DFT results

Ga replacing Hf near the interface of an amorphous HfO2 layer on amorphous InGaZn4O7, distance to interface 1 = 6.1 Å, in a-HfO2, O coordination number 7 by TASK (remark: one site in one model; includes a wider rearrangement of the stack; the same calculation in HSE06 missed its lab check) → (+1/-1) charge transition level above the VBM of amorphous InGaZn4O7 0.53 eV
O vacancy with added S near the amorphous Al2O3/amorphous InGaZn4O7 interface, at a depth of 0.1 Å in amorphous Al2O3 from interface 1 by DFT (r2SCAN) (remark: one site in one model; one charge is only metastable; the glass itself may hold the carrier; the defect moves or rebonds away from this site; its depth differs with its charge; the same calculation in HSE06 missed its lab check) → (+2/+1) charge transition level above the VBM of amorphous InGaZn4O7 1.36 eV